According to transition-state theory on r2SCAN+rVV10 with PBEsol's prefactor, a single Hf adatom at a close-packed step on vicinal Rh(100) (remark: this method missed its lab check on barriers; the program warned about an electronic state; the slab's magnetism may be an artefact) has a hopping rate per path for step descent at 25 °C of 2.7e-18 s⁻¹, a hopping rate per path for step descent at 100 °C of 2.7e-12 s⁻¹, a hopping rate per path for step descent at 250 °C of 1.8e-05 s⁻¹ and a hopping rate per path for step descent at 400 °C of 0.11 s⁻¹.